1. Zn substituted for Ti at the (131) twin boundary in TiSi2 (C54 structure), 1.37 solute atoms nm⁻², cell setting with a shortest and c longest: DFT (r2SCAN) shortest Zn–Si interatomic distance 2.49 angstrom, shortest Zn–Ti interatomic distance 2.89 angstrom, Bader charge on the zinc solute 0.20 e, grain boundary expansion relative to the clean boundary, measured along the boundary normal 0.05 angstrom